| compound | method | result |
|---|---|---|
| rhodium silicide on top of germanium(110) | r2SCAN | interfacial energy per unit area (γ_int) 0.929 J m⁻² |
| film of cubic lead sulfide (100) on hexagonal lithium phosphide (10-11), fit 2 | r²SCAN+rVV10 | work of interfacial separation 0.891 J m⁻²; closest atomic contact across the interface 2.38 angstrom; interfacial dipole shift 1.13 eV |
| film of trigonal germanium dioxide (10-10) on silica(101) (P4_12_12), fit 2 | r²SCAN+rVV10 | closest atomic contact across the interface 1.63 angstrom |
| film of hexagonal tungsten carbide (10-10) on tetragonal lead titanate (100) | r²SCAN+rVV10 | closest atomic contact across the interface 2.08 angstrom; interfacial dipole shift 0.713 eV |
| film of hexagonal BaAgP(10-12) on monoclinic arsenic triselenide (010) | r²SCAN+rVV10 | work of interfacial separation 0.932 J m⁻²; closest atomic contact across the interface 2.35 angstrom; interfacial dipole shift -1.72 eV |
| indium monoselenide/WSTe bilayer | r²SCAN+rVV10 | binding energy between the layers 14.6 meV/Å²; separation between the two sheets 3.67 angstrom; dipole-induced potential step at the interface 0.126 eV |
| film of rhombohedral KPrO2(0001) on hexagonal molybdenum ditelluride (0001) | r²SCAN+rVV10 | work of interfacial separation 0.282 J m⁻²; closest atomic contact across the interface 3.71 angstrom; interfacial dipole shift -2.47 eV |
| film of tetragonal titanium trialuminide (001) on fcc nickel(100) | r²SCAN+rVV10 | work of interfacial separation 4.91 J m⁻²; closest atomic contact across the interface 2.32 angstrom; work function of TiAl3 minus that of Ni -0.769 eV |